Simulation summary

α-cristobalite SiO₂(101) surface with 4.9 single silanol groups per nm², gain peak (mostly the C-H stretch of CH bonded to two C and Hf) in the infrared difference spectrum (after less before, reacting groups only, field normal to the surface, 20 cm-1 line width) of the step O-H* + Hf(MeCp)2Me(OMe) → O-Hf(MeCp)Me(OMe)* + MeCpH, 1.6 nm² cell
functional: r2SCAN+rVV10
remark: not checked against measurements; the product may have lower forms
IR band strength gained per cell, quoted for a single line with the same peak height: 1.9 km/mol